Simulation summary

crystal & space group & case & functional & result \\
\hline
In2SiSe4 & I222 & (013) surface & r²SCAN+rVV10 & E_surf 0.26 J m-2 \\
Ni4Ga3Si & R3 & (21-31) surface, no spin & r²SCAN & E_surf 1.53 J m-2 \\
Zr6RhGa2 & P-62m & - & r²SCAN & atomic volume 20.4 Å^3/atom \\
(11-20) KNbSe2 surface & R3m, no. 160 & - & r²SCAN+rVV10 & E_surf 0.60 J m-2 \\
Tl23Cu8MoBr48 & P-1 & - & r²SCAN+U+rVV10 & calculated bandgap 0.29 eV \\
LiBiSe2 & P-3m1 & - & r²SCAN+rVV10 & magnetic moment per atom 0.00 Bohr magnetons per atom \\
KLaTiO4 & P4/nmm & - & HSE & formation enthalpy -3.10 eV per atom \\
FeCo2As3 & Pnma, no. 62 & - & r²SCAN & G 86 GPa; E 212 GPa \\
BiFeCl4 & Pban, no. 50 & - & HSE & calculated min. direct gap 3.11 eV \\
ThTaN3 & Pnma, no. 62 & - & GGA-PBEsol & formation enthalpy -1.57 eV per atom \\
CaNi3O6 & P63/m & - & r²SCAN+U & atomic volume 11.7 Å^3/atom \\
Al2SnSe4 & Cccm & - & GGA-PBEsol & atomic volume 24.8 Å^3/atom \\
Lu16O23 & P1, no. 1 & - & HSE & calculated min. direct gap 2.18 eV \\
Ni2Ge & P-62m & - & r²SCAN & magnetic moment per atom 0.00 Bohr magnetons per atom \\
FeAlGe & I4mm & neutral Fe vacancy, Fe-rich & r²SCAN & E_f 1.54 eV \\
(0001) Ti2V4Ge3C4 surface & P-6m2, no. 187 & - & r²SCAN & E_surf 1.15 J m-2 \\
Ca4Al6O12(O2) & R3m, no. 160 & (21-31)-oriented surface & r²SCAN & E_surf 1.42 J m-2 \\
ZnAlSbTe & Cc, no. 9 & - & r²SCAN+rVV10 & static dielectric constant for point-charge screening 11.5 \\
V3Ni6Al & P21/m, no. 11 & - & r²SCAN & density ρ 7.76 g cm⁻³; decomposition energy (negative if stable) 39 meV per atom; crystal binding energy relative to isolated atoms 4.82 eV per atom; DOS at the Fermi level 0.77 per eV per atom \\
La4GeN3 & P21/m, no. 11 & - & r²SCAN & density ρ 6.56 g cm⁻³; crystal binding energy relative to isolated atoms 5.59 eV per atom; DOS at the Fermi level 0.291 per eV per atom \\
PbSc2Se4 & Pnma, no. 62 & - & r²SCAN+rVV10 & atomic volume 24.4 Å^3/atom \\
MnFe4Si3 & Cmcm, no. 63 & - & r²SCAN & atomic volume 11.7 Å^3/atom \\
Ni2GaSi3 & Pn-3m & - & r²SCAN & magnetic moment per atom 0.00 Bohr magnetons per atom \\
Y2HfO5 & Cmcm, no. 63 & - & r²SCAN & formation enthalpy -3.82 eV per atom \\